Calculated properties

[r²SCAN+rVV10] TlLiCs2Cl6 (Fm-3m): average electron effective mass = 0.50 m₀
[r2SCAN] Zn2AuIr (Cmmm): interband ε2 at 0.5 eV = 12, interband ε2 at 0.75 eV = 21, interband ε2 at 1 eV = 23, interband ε2 at 1.25 eV = 22, interband ε2 at 1.5 eV = 21, interband ε2 at 2 eV = 16
[r2SCAN] Sc4GeTe3 (I4/mmm): unscreened plasma frequency = 3.49 eV, √⟨v_F²⟩ = 4.89 ×10⁵ m/s, bulk resistivity × electron mean free path = 20.8 ×10⁻¹⁶ Ω m², min. plasma freq. = 2.43 eV, max. plasma freq. = 3.91 eV, ρ0λ along the best axis = 17.1 ×10⁻¹⁶ Ω m²
[r2SCAN] InAg4Sc (P6/mmm): formation energy from the elements = -0.1 eV per atom